Relaxed structures from a DFT study of Au on Ga's site in GaAs (F-43m)

They can include metastable forms, forms that only their symmetry keeps from distorting, and reference structures, such as a clean host or a free molecule. Many lattices were held, and may come from another functional. Learned potentials proposed many of the starting structures, and made any amorphous part.

A supercell with the defect (108 As, 1 Au and 107 Ga atoms, charge +1, net moment 1 μB), relaxed in HSE06:
216
Lattice="0 0 -17.0037 17.0042 0 0 0 -17.0043 0" pbc="T T T"
Ga 2.833 -8.504 -17.002
Ga 0.009 -5.664 -16.995
Ga 5.677 -5.678 -16.996
Ga 2.864 -2.848 -16.985
Ga 8.504 -2.838 -17.001
Ga 5.678 -0.007 -16.998
As 7.092 -15.589 -15.586
As 12.753 -15.583 -15.594
As 4.243 -12.769 -15.585
As 9.92 -12.75 -15.589
As 15.583 -12.778 -15.608
As 1.413 -9.924 -15.591
As 7.081 -9.923 -15.587
As 12.758 -9.924 -15.591
As 4.251 -7.089 -15.585
As 9.928 -7.085 -15.586
As 15.591 -7.085 -15.588
As 1.427 -4.251 -15.577
As 7.095 -4.261 -15.583
As 12.767 -4.235 -15.583
As 4.281 -1.433 -15.571
As 9.918 -1.417 -15.587
As 1.489 -15.645 -15.527
As 15.605 -1.42 -15.53
Ga 14.154 -16.993 -14.162
Ga 5.672 -14.178 -14.171
Ga 11.334 -14.169 -14.171
Ga 16.982 -14.209 -14.192
Ga 2.826 -11.343 -14.179
Ga 8.503 -11.337 -14.174
Ga 14.174 -11.35 -14.179
Ga 0.002 -8.504 -14.171
Ga 5.665 -8.508 -14.171
Ga 11.345 -8.506 -14.174
Ga 2.84 -5.673 -14.164
Ga 8.509 -5.677 -14.168
Ga 14.179 -5.665 -14.173
Ga 5.69 -2.851 -14.155
Ga 11.333 -2.833 -14.17
Ga 8.505 -0.003 -14.165
Ga 0.015 -2.843 -14.148
Ga 2.888 -0.039 -14.119
As 9.92 -15.587 -12.753
As 1.419 -12.774 -12.767
As 7.085 -12.751 -12.754
As 12.755 -12.755 -12.756
As 4.248 -9.927 -12.755
As 9.921 -9.918 -12.757
As 15.588 -9.925 -12.762
As 1.419 -7.089 -12.753
As 7.085 -7.091 -12.753
As 12.758 -7.083 -12.757
As 9.922 -4.256 -12.752
As 4.281 -15.586 -12.724
As 15.585 -15.596 -12.741
As 4.258 -4.258 -12.747
As 15.59 -4.261 -12.74
As 1.432 -1.432 -12.728
As 7.096 -1.423 -12.744
As 12.746 -1.423 -12.745
Ga 11.333 -16.998 -11.33
Ga 2.832 -14.179 -11.333
Ga 8.501 -14.17 -11.337
Ga 14.165 -14.166 -11.33
Ga 5.665 -11.339 -11.338
Ga 11.336 -11.335 -11.341
Ga 16.994 -11.347 -11.345
Ga 2.832 -8.508 -11.338
Ga 8.503 -8.505 -11.338
Ga 14.172 -8.504 -11.342
Ga 0.007 -5.676 -11.329
Ga 5.671 -5.676 -11.332
Ga 11.34 -5.671 -11.337
Ga 2.847 -2.849 -11.317
Ga 8.509 -2.84 -11.331
Ga 14.175 -2.835 -11.333
Ga 0.006 -0.007 -11.329
Ga 5.686 -0.013 -11.318
As 1.418 -15.589 -9.913
As 7.089 -15.584 -9.915
As 12.752 -15.586 -9.916
As 4.248 -12.752 -9.919
As 15.587 -12.753 -9.917
As 9.918 -12.749 -9.925
As 1.417 -9.925 -9.924
As 7.083 -9.919 -9.921
As 12.753 -9.914 -9.925
As 4.25 -7.091 -9.918
As 9.92 -7.085 -9.921
As 15.588 -7.087 -9.921
As 1.42 -4.259 -9.91
As 7.087 -4.255 -9.916
As 12.755 -4.253 -9.918
As 4.258 -1.422 -9.909
As 9.921 -1.421 -9.915
As 15.588 -1.419 -9.915
Ga 8.5 -17.002 -8.504
Ga -0.001 -14.17 -8.499
Ga 5.665 -14.17 -8.503
Ga 11.332 -14.165 -8.507
Ga 2.83 -11.338 -8.501
Ga 8.5 -11.335 -8.505
Ga 14.166 -11.329 -8.506
Ga 5.665 -8.505 -8.501
Ga 11.335 -8.5 -8.504
Ga 16.998 -8.5 -8.504
Ga 2.834 -5.675 -8.496
Ga 8.503 -5.67 -8.501
Ga 14.171 -5.669 -8.502
Ga 0.003 -2.837 -8.501
Ga 5.672 -2.839 -8.495
Ga 11.34 -2.835 -8.501
Ga 2.838 -0.003 -8.499
Ga 14.171 0.001 -8.501
As 4.25 -15.586 -7.084
As 9.907 -15.58 -7.098
As 15.584 -15.584 -7.085
As 1.414 -12.751 -7.083
As 7.08 -12.749 -7.088
As 12.746 -12.743 -7.096
As 4.247 -9.918 -7.084
As 9.916 -9.915 -7.089
As 15.584 -9.909 -7.091
As 1.417 -7.084 -7.075
As 7.083 -7.085 -7.085
As 12.753 -7.081 -7.086
As 4.251 -4.255 -7.081
As 9.92 -4.25 -7.085
As 15.589 -4.248 -7.082
As 1.417 -1.416 -7.085
As 7.088 -1.42 -7.084
As 12.753 -1.415 -7.084
Ga 0 -17.001 -5.672
Ga 5.674 -16.997 -5.672
Ga 11.315 -17.002 -5.69
Ga 2.831 -14.17 -5.668
Ga 8.498 -14.164 -5.674
Ga 14.16 -14.159 -5.681
Ga 5.663 -11.335 -5.669
Ga 11.333 -11.329 -5.672
Ga 17 -11.324 -5.68
Ga 2.829 -8.506 -5.66
Ga 8.5 -8.5 -5.669
Ga 14.168 -8.495 -5.669
Ga 5.666 -5.67 -5.664
Ga 11.336 -5.665 -5.668
Ga 16.997 -5.66 -5.657
Ga 2.832 -2.831 -5.669
Ga 8.503 -2.835 -5.666
Ga 14.17 -2.83 -5.667
As 7.09 -15.585 -4.254
As 12.712 -15.568 -4.292
As 9.908 -12.742 -4.26
As 15.574 -12.73 -4.278
As 7.079 -9.914 -4.253
As 12.749 -9.909 -4.256
As 9.919 -7.081 -4.252
As 7.086 -4.253 -4.25
As 4.261 -1.423 -4.258
As 9.919 -1.415 -4.253
As 1.409 -15.583 -4.248
As 4.249 -12.755 -4.25
As 1.413 -9.924 -4.247
As 4.246 -7.083 -4.247
As 15.589 -7.082 -4.244
As 1.42 -4.231 -4.232
As 12.757 -4.246 -4.247
As 15.581 -1.397 -4.245
Ga 14.117 -16.973 -2.882
Ga 16.964 -14.162 -2.863
Ga 2.845 -16.991 -2.847
Ga 5.677 -14.165 -2.841
Ga 11.322 -14.159 -2.845
Ga 2.825 -11.349 -2.83
Ga 8.499 -11.327 -2.839
Ga 14.163 -11.33 -2.842
Ga 0 -8.505 -2.829
Ga 5.662 -8.503 -2.833
Ga 11.336 -8.495 -2.837
Ga 2.831 -5.665 -2.824
Ga 8.501 -5.67 -2.834
Ga 14.172 -5.661 -2.831
Ga 5.672 -2.835 -2.83
Ga 11.335 -2.832 -2.835
Ga 16.989 -2.796 -2.812
Ga 8.504 0.001 -2.835
As 15.518 -15.557 -1.48
As 4.269 -15.593 -1.421
As 9.918 -15.583 -1.421
As 1.399 -12.777 -1.421
As 7.089 -12.751 -1.418
As 12.724 -12.728 -1.431
As 4.243 -9.925 -1.417
As 9.913 -9.908 -1.421
As 15.586 -9.924 -1.418
As 1.416 -7.085 -1.413
As 7.084 -7.088 -1.417
As 12.76 -7.082 -1.415
As 4.268 -4.264 -1.415
As 9.922 -4.25 -1.416
As 15.597 -4.239 -1.406
As 1.487 -1.42 -1.392
As 7.091 -1.419 -1.417
As 12.755 -1.4 -1.423
Ga 11.329 -17.002 0
Au 16.969 -16.93 -0.043
Ga 2.821 -14.201 -0.022
Ga 8.505 -14.169 -0.001
Ga 14.134 -14.159 -0.039
Ga 5.662 -11.344 -0.011
Ga 11.323 -11.322 -0.004
Ga 17.002 -11.346 -0.003
Ga 8.5 -8.5 -0.006
Ga 14.175 -8.505 0
Ga 11.345 -5.663 -0.007
Ga 14.183 -2.802 -0.013
